We ran PET-OMat-S (machine-learned potential) on Cu2 Pd1 Zr1 (No. 123) (remark: doubtful: the cell and its end members may not have kept one structure) and found that its formation energy referenced to the Pm-3m phases of CuZr and CuPd is -2.879 meV per atom.

When a neutral Zr vacancy in Zr3Si3N8 (R3) (28-atom cell, from the pure elements) is calculated with GGA-PBE (remark: doubtful: it includes the strain energy of another functional's geometry), the E_f is 10.41 eV.

Experimentally, CuGaO2 (phase not stated) has an optical gap of 3.6 eV (direct absorption edge, at F and L points). We ran GGA-PBE on 2H-CuGaO2 (No. 194) and found that its calculated E_gap is 0.76 eV.

When the (010) surface of Sc4AlN5 (Immm) (6.7 Å film) is calculated with r²SCAN, the surface formation energy is 1.29 J m⁻².

We ran LDA on the (110) facet of Hf1 Si2 Ti1 (No. 26) (9.0 Å thick film) (remark: doubtful: it includes the strain energy of another functional's geometry) and found that its surface formation energy is 2.42 J m⁻².

We ran r2SCAN+rVV10 on a substitutional bromine impurity at the selenium site (Br_Se) (site 3 of 4) in Hf3 Se8 Ti1 (No. 10) (substituted fraction x = 1/16) (remark: doubtful: it includes the strain energy of another functional's geometry) and found that its substitutional energy is -0.18 eV.

When the (010) surface of CdCuGe (Ima2) (9.5 Å film) is calculated with GGA-PBE, the average DOS within approximately ±0.2 eV of the Fermi level is 0.388 states/eV per atom.

We ran GGA-PBE on a substitutional gallium impurity at the germanium site (Ga_Ge) (next to 1 Mo, 5 Si and 4 W) in Ge2 Mo1 Si4 W2 (No. 8) (substituted fraction x = 1/6) and found that its cell parameter a is 12.66 Å, its unit-cell edge length b is 3.260 Å, its unit-cell edge length c is 8.031 Å, its average nearest-neighbor distance at the 10-coordinate dopant site is 2.688 Å and its ΔV_atom/V_atom is 0.029 %.